Calculated properties

Crystal  Symmetry  Case  Method  Remark  Result
LaRhIn2  Cmcm  r2SCAN-relaxed structure, a < c < b  r²SCAN  -  ballistic conductance per area (across the (001) plane) 0.403 ×10¹⁵ S/m²; ballistic conductance per area (across the (100) plane) 0.344 ×10¹⁵ S/m²; ballistic conductance per area (across the (010) plane) 0.343 ×10¹⁵ S/m²; ballistic conductance per area (across the (110) plane) 0.357 ×10¹⁵ S/m²; ballistic conductance per area (across the (101) plane) 0.365 ×10¹⁵ S/m²; ballistic conductance per area (across the (011) plane) 0.401 ×10¹⁵ S/m²
Si2N2O  Cmc21  C on N's site next to a vacancy of N, charge -1, spin 1/2, about C1 symmetry, nucleus: N with 3 Si at 1.69 to 1.74 Å, 1.72 Å from the atom with the most spin  HSE06  -  net p spin on the atom (in its PAW sphere) 0.019 electrons
adsorbate-free Cu(111)  -  C atom (bonded to 2 H, O and C) of intact adsorbed BuOH, adsorbed at a surface density of 1.14 × 10¹⁴ per cm²  RPBE ΔSCF on r²SCAN+rVV10 geometries  not checked against measurements  core-level C 1s binding-energy shift (relative to C bonded to 2 H, O and C in gaseous BuOH, after adding the adsorbate-free surface's work function) -0.93 eV
hydroxyl-covered (0001) face of alpha-Al2O3 bearing 15.3 bridged OH groups per square nanometre  -  C atom (in C5H5Mg; bonded to H, 2 C and Mg; one of 5 alike) of the adsorbed product of the step O-H* + MgCp2 → O-Mg(C5H5)* + CpH, adsorbed at a surface density of 0.73 × 10¹⁴ per cm²  HSE06 ΔSCF on r²SCAN+rVV10 geometries  its lab check passed, but had no case like this; the product may have lower forms  core-level C 1s binding energy (from the vacuum level of the adsorbate-free surface, calibrated to one measured line) 288.19 eV
β-Ga2O3 (C2/m) with F on 2.78% of the O sites (1.6×10²¹ cm⁻³)  -  periodic array of neutral dopants, site beside 3 Ga (1 of them tetrahedral), at the undoped r2SCAN lattice, site symmetry m, no spin-orbit coupling  r²SCAN  the same calculation in HSE06 missed its lab check; another form is close in energy, and other methods may prefer it  Fermi level above the valence band edge 4.219 eV; rise of the absorption edge 1.267 eV; optical effective mass of the electrons 0.487 m_e; unscreened plasma energy 2.12 eV
NiAs-type nickel bismuthide  -  -  r²SCAN  not checked against measurements  product ρλ of resistivity and mean free path (constant mean free path, along a) 8.43 ×10⁻¹⁶ Ω m²; product ρλ of resistivity and mean free path (constant mean free path, along c) 10.6 ×10⁻¹⁶ Ω m²; product ρλ of resistivity and mean free path (constant mean free path, averaged over directions) 9.04 ×10⁻¹⁶ Ω m²
an isolated pair of neutral B and Ti atoms  -  lowest electronic state found, spin-unrestricted  scalar-relativistic LDA  unlike r2SCAN's  net number of unpaired spins (0.25 Å apart) 3
reaction Ir(acac)(CO)2* + O* → Ir(acac)(CO)* + CO2* on Ir(211)  -  acac: acetylacetonate  harmonic transition-state theory on rev-vdW-DF2  this method missed its lab check on barriers; only an estimate, as no saddle converged  log10 of the forward rate constant in s⁻¹ (200 °C, per site at unit coverages) -7.1; log10 of the forward rate constant in s⁻¹ (300 °C, per site at unit coverages) -3.7; log10 of the forward rate constant in s⁻¹ (400 °C, per site at unit coverages) -1.3; log10 of the backward rate constant in s⁻¹ (300 °C, per site at unit coverages) 3.0